Calculated properties

Tellurium-site bismuth (next to 2 Cd and 2 Hg) in Cd2HgZnTe4 (Amm2, no. 38) (1 in 16) was studied in TM (remark: doubtful), where its calculated max. energy gap near E_F equals 0.218 eV. Within DFT (PBEsol), the (100) surface of Y2Ni2Cu3 (C2/m, no. 12) (13.2 Å film) is found to have a surface energy σ of 1.25 J m⁻². NbVInC (P-3m1, no. 164) was studied in HSE12, where its density of states within about 0.4 eV of the Fermi energy equals 0.359 states/eV per atom. The (110) surface of Hf2TaIr (P4/mmm) (6.9 Å film) was studied in SCAN+rVV10 (remark: doubtful), where its density of states within about 0.2 eV of the Fermi energy equals 1.136 states/eV per atom. The (100) surface of Cs4RhO4 (I4/m, no. 87) (17.2 Å film) was studied in WC (remark: not the ground state), where its magnetization M equals 0.33 Bohr magnetons per atom. Within HSE06+D3(BJ), a two-dimensional crystal of In3Ga3STe5 (Cm, no. 8) (1 layer) (remark: doubtful) is found to have an ionization potential of 5.59 eV. Within HSE06 hybrid DFT, Hg substituting for Tl (site 1 of 2) in CsRbTl2I4 (P2/m) (1 in 8) is found to have a substitution energy E_sub of 1.80 eV. Within HSE06 hybrid DFT, the (10-11) surface of mu-Ta6Ni7 (8.2 Å film) is found to have a density of states within about 0.2 eV of the Fermi energy of 0.676 states/eV per atom. A (001) slab of Cr2TeO6 (about 9 Å thick) was studied in DFT (PBEsol), where its highest spin moment of any atom equals 2.468 μB. Within r2SCAN meta-GGA, ordered Sc3Te0.5Se0.5 (Amm2, no. 38) is found to have a density of 4.395 g/cc, a mean nearest-neighbor separation of 2.845 Å, a cell parameter a of 8.751 Å, a b lattice parameter of 3.685 Å, a c-axis lattice parameter of 11.16 Å and a mean interatomic distance between selenium and its 8 nearest neighbouring atoms of 2.819 Å. Within DFT (PBEsol), Hf2NbGa (P4/mmm) is found to have a Θ_D (elastic) of 255.8 K. Ba4N2HI (R-3m) was studied in r2SCAN meta-GGA, where its cell parameter a equals 4.116 Å and its c-axis lattice parameter equals 45.65 Å. Within LAK, Laves phase Mg2Cu3Si is found to have a calculated band gap of 0.00 eV. Vanadium-site sodium in AlB2-type VB2 (P6/mmm, no. 191) (1 in 8) was studied in rMS-RPBEl, where its density of states within about 0.4 eV of the Fermi energy equals 0.333 states/eV per atom. CsRbO (R3m, no. 160) was studied in r2SCAN meta-GGA (remark: doubtful: it relaxed to a cell whose proportions differ from the given one's by over 8%), where its lowest optical-branch frequency at the BZ center (negative for an imaginary mode) equals 66.91 1/cm. A (100) slab of YMn2GeSi (about 8 Å thick, with Fe for the outermost Mn) was studied in DFT (PBEsol), where its calculated band gap equals 0.00 eV. Within PET-OMat-S (machine-learned potential), MgCdZnSe2S (C2, no. 5) is found to have a formation energy per atom of -0.88 eV/atom. Within DFT (PBEsol), Pt3Ni5 (P4/mmm, no. 123) (remark: without LO-TO splitting) is found to have a highest phonon wavenumber at q = 0 (without LO–TO splitting) of 265 1/cm. The (111) surface of EuPd3 (Pm-3m, no. 221) (7.1 Å film) was studied in DFT (PBEsol), where its surface energy σ equals 1.28 J m⁻². Within rVV10, the (100) surface of Na3BrI2 (Immm, no. 71) (11.0 Å film) (remark: doubtful: it includes the strain energy of another functional's geometry) is found to have a surface energy σ of 0.34 J m⁻². Copper-site platinum in AgCu2O4 (C2/c, no. 15) (1 in 8) was studied in N12 (remark: doubtful: it includes the strain energy of another functional's geometry), where its substitution energy E_sub equals -0.34 eV. Sn3Ge2Si7 (Cm, no. 8) was studied in DFT (PBEsol), where its cell parameter a equals 13.39 Å, its b lattice parameter equals 4.024 Å, its c-axis lattice parameter equals 11.54 Å, its density equals 4.108 g/cc, its mean nearest-neighbor separation equals 2.426 Å and its angle β between the conventional lattice vectors a and c equals 114.9 °. Within r2SCAN+rVV10, phosphorus-site nitrogen in In3Al3PAs5 (P1, no. 1) (1 in 4) is found to have a substitution energy E_sub of 0.72 eV. Within DFT (PBEsol), Au7In3 (P-3c1, no. 165) is found to have a formation energy per atom of -0.16 eV/atom.